According to rev-vdW-DF2, *CHCOH → *CCOH + *H over Ir(100) (remark: this method missed its lab check) has a forward barrier E_a,fwd, referenced to the adsorbed reactant of 1.11 eV and an apparent activation energy relative to the gas-phase reactant of -3.28 eV.